DFT results

[DD-r2SCANH with spin-orbit coupling] orthorhombic YP₅O₁₄: smallest vertical gap relative to the band gap E_g, both from DD-r2SCANH = 0.00 eV
[DD-r2SCANH with spin-orbit coupling] monoclinic yttrium zirconium oxide (Y₂ZrO₅) (P2₁/c): smallest vertical gap relative to the band gap E_g, both from DD-r2SCANH = 0.00 eV
[DD-r2SCANH with spin-orbit coupling] orthorhombic scandium selenide (Sc₂Se₃) (Fddd): smallest vertical gap relative to the band gap E_g, both from DD-r2SCANH = 0.02 eV
[DD-r2SCANH] Si: smallest vertical gap relative to the band gap E_g, both from DD-r2SCANH = 2.03 eV